PBEsol predicts that B2 GaRh has an electrical resistivity at 300 K of 11.6 μΩ-cm.
r2SCAN gives SrSnP in P4/nmm an electrical resistivity at 300 K of 48.4 μΩ-cm.
PBEsol gives the V-Ru compound V3Ru in Pm-3n (fixed V3Co cell) an electrical resistivity at 300 K of 23.5 μΩ-cm.
r2SCAN predicts that the Ba-Pt-Ga-Sn compound BaPtGaSn2 in I4mm has an electrical resistivity at 300 K of 26.1 μΩ-cm.
r2SCAN gives the Ag-Cu-Pt compound AgCu2Pt in Ama2 an electrical resistivity at 300 K of 3.8 μΩ-cm.
PBEsol gives SrPd2Sb (strontium palladium antimonide) in R-3m an electrical resistivity at 300 K of 21.5 μΩ-cm.
r2SCAN predicts that the W-Pt-Rh compound WPtRh in I4mm has an electrical resistivity at 300 K of 12.7 μΩ-cm.
PBEsol gives HfPd2Si (hafnium palladium silicide) in P6_3/mmc (fixed HfPd2Al cell) an electrical resistivity at 300 K of 42.5 μΩ-cm.
PBEsol gives V4GaC2P in P-6m2 an electrical resistivity at 300 K of 20.8 μΩ-cm.
r2SCAN gives Ba2Pt in R-3m an electrical resistivity at 300 K of 22.3 μΩ-cm.
PBEsol predicts that CaLaS2 in R-3m has an electrical resistivity at 300 K of 27.6 μΩ-cm.
r2SCAN gives the Ti-Mo-Ir-Al compound Ti3Mo3IrAl in R3 an electrical resistivity at 300 K of 90.7 μΩ-cm.
PBEsol predicts that Li2B (lithium boride) in R-3m has an electrical resistivity at 300 K of 12.9 μΩ-cm.
PBEsol predicts that Mg2Cu2Al in Immm has an electrical resistivity at 300 K of 6.3 μΩ-cm.
PBEsol gives V2W2Ge3Si5 in P4mm an electrical resistivity at 300 K of 17.1 μΩ-cm.
r2SCAN gives HfNbC2 (hafnium niobium carbide) in R-3m ((11-20) biaxial strain, ε_∥ = +3%, ε_⊥ = 0) an electrical resistivity at 300 K of 35.0 μΩ-cm.